Simulation summary

Q: What does GGA-PBEsol give for SrCdSn2O6 (space group R3, no. 146)?
A: The average volume per atom is 12.9 Å^3/atom.

Task: estimate the r²SCAN result for Rh3Zn (space group Pm-3m, no. 221).
Answer: average volume per atom 13.6 Å^3/atom

Task: estimate the r²SCAN result for InGa4As2Sb3 (space group R3m, no. 160) ([0001] axis strained uniaxially by +0.75%).
Answer: average volume per atom 27.7 Å^3/atom

Q: What does LDA give for Si2Br (space group R-3m)?
A: The average volume per atom is 23.5 Å^3/atom.